Calculated properties

When the (11-20) surface of PdPt2NiGe2 (space group P3m1) (6.0 Å film) is calculated with HSE, the vacuum work function is 4.79 eV.
We ran optB88-vdW on a (10-10) film of Nb2CoAl3 (about 13 Å thick (on the ordered crystal's own axes), with Ru for the outermost Al) and found that its vacuum work function is 4.59 eV.